DFT results

| Crystal | Space group | Method | ε$_2$^inter(3 eV) | ε$_2$^inter(5 eV) |
|---|---|---|---|---|
| PdFe$_2$Sr$_3$O$_9$ | P$\bar{3}$m1, no. 164 | r2SCAN+U | 8.3 | 3.4 |